Crystal  Method  Result
1.52-micron-thick (GeSi)(Si) with 2E15/cm³ doping  diode avalanche simulation with ionisation coefficients from HSE06-matched PBE bands and PBE phonons  VBR 44.4 V
20 µm of 3C-C, doped to 2e15 cm⁻³  PBE bands corrected to HSE06 with PBE electron-phonon scattering, in energy-diffusion and device equations  VBR 3640 V
0.5-micron AlGaAs2 layer with 5E16/cm³ doping  VASP (mBJ)  VBR 21.6 V; decimal logarithm of the current density due to tunnelling at breakdown -19.8 A/cm²; electron threshold energy for impact ionization 3.13 eV; electron vd at breakdown 0.558 10⁷ cm/s
wurtzite (2H) AlGaN2 layer 10 µm thick with a dopant density of 2 × 10^15 cm^-3  PBE bands corrected to HSE06 with PBE electron-phonon scattering, in energy-diffusion and device equations  VBR 2890 V
3e15 cm-3 doped 3C-BP of thickness 20 µm  PBE bands corrected to HSE06 with PBE electron-phonon scattering, in energy-diffusion and device equations  VBR 514 V; maximum electric field at breakdown 0.770 MV/cm
10 µm of 2H-AlN, doped to 1e16 cm⁻³  VASP (PBE)  VBR 4500 V; maximum electric field at breakdown 5.59 MV/cm; decimal logarithm of the current density due to tunnelling at breakdown -5.46 A/cm²; electric field for an electron ionisation coefficient of 10⁴ cm⁻¹ 5.63 MV/cm